We ran LAK on r²SCAN geometries on an O atom (bonded to 1 Ga and 3 Zn; 2.79 Å from the defect) at interstitial H (charge -1; as H on metal; nearest metals Zn at 1.6 Å, Zn at 1.8 Å, Ga at 2.8 Å, Ga at 2.9 Å and Ga at 3.1 Å) in Ga-Zn-O in the amorphous phase (Ga:Zn at. ratio 1:2) (remark: such values missed their lab check; a learned potential made the glass; usually not the lowest form at this charge) and found that its ¹⁷O quadrupolar coupling constant C_Q is 2.14 MHz.